DFT-HSE06 predicts that a neutral Sr interstitial (Sr_i) in SrPd4Si2 (P42/mnm, tetragonal) (28-atom cell, chemical potentials of the pure elements) (remark: doubtful: it includes the strain energy of another functional's geometry) has a defect formation energy of 2.46 eV. DFT-r2SCAN gives a neutral Au vacancy (12-fold site) in Au4Ag3Al (P4/mmm) (32-atom cell, from the pure elements) a defect formation energy of 0.84 eV.